- Br impurity at the Sigma 3 (112) symmetric tilt boundary about [1-10] in bcc Mo, segregation site: most compressed Mo, boundary area per solute atom = 0.73 nm²: r2SCAN (remark: this method missed its lab check) solute binding energy relative to a substitutional site in bulk Mo, negative if bound -0.11 eV
- ordered Hf0.5Zr0.5O2 [Pc], Mg_{Hf}–Ta_{Hf}, -1 charge state, polar o-phase, Hf and Zr ordered on alternate (001) planes: r2SCAN Q_O (Bader, single atom at r = 4.1 Å from the defect centre) -1.32 e, Q_Hf (Bader, single atom at r = 5.4 Å from the defect centre) 2.65 e
- rock-salt TaC [Fm-3m], W_{Ta}–V_{Ta}, in the lowest-energy configuration along its migration path: PBEsol (remark: a rival form or path lies close; not checked against measurements) relaxation volume -4.1 Å³
- otherwise Cl-covered Ge(001)-2×1, reaction SiH3Cl(g) → SiH2Cl* + H* (dissociative adsorption) at the two atoms of one dimer (bare Ge and bare Ge), 2.56 nm² cell: r2SCAN+rVV10 formed Si-Ge bond length in the final state (FS) 2.40 Å, formed H-Ge bond length in the final state (FS) 1.53 Å
- Nb_Mg-doped MgZnO2 (Pmc21) at 6.25% site fraction, 1.3×10²¹ Nb/cm³, ordered alloy, periodic array of neutral dopants, at the undoped r2SCAN lattice, site symmetry m: r2SCAN (remark: not checked against measurements) mean bond distance between the niobium atom and its first neighbours 2.062 Å, minimum nearest-neighbour distance of Nb 2.026 Å, longest Nb nearest-neighbor bond length 2.167 Å, Nb off-center displacement 0.32 Å, total magnetization per dopant atom 2.02 μ_B, average first-nearest-neighbor (1NN) distance at the host site prior to substitution 1.964 Å
- Pca2₁ HfO2 with 6.25% In on cation sites, compensated by vacancies on 1.56% of O sites, (001) thin film, in-plane biaxial strain 0%, one Hf30In2O63 quasirandom supercell, homogeneous ferroelectric switching along the polar/spacer layer-exchange path: r2SCAN (remark: not checked against measurements) energy of the switched state relative to the initial state, with the dopant sites unchanged 7.6 meV per formula unit, spontaneous polarisation along c, taken as half the switched charge 48.6 μC/cm²
- non-crystalline In-Zn oxide of metal composition In:Zn = 5:1, O atom (bonded to 4 In; to 3 In without the defect; 3.62 Å from the defect) at interstitial H (charge -1; as H on metal; nearest metals In at 1.7 Å, In at 2.5 Å, In at 3.1 Å, In at 3.3 Å and In at 3.4 Å): r2SCAN (remark: such values missed their lab check; a learned potential made the glass; usually not the lowest form at this charge; includes a lasting rearrangement of the glass; the sign means little, as η is near 1) C_Q(¹⁷O) 3.72 MHz, EFG tensor asymmetry 0.91
- Σ19 (331) twin boundary in B20 CoSi: r2SCAN + Landauer transport (remark: this method missed its lab check on pure metals' clean boundaries; sensitive to the cell, as the crystal has few channels; may not be converged) AR 58.1 fΩ m², 1 − T̄ (T̄ = mean electron transmission probability) 79.5 %, ballistic Landauer conductance per unit area 0.01367 ×10¹⁵ S/m²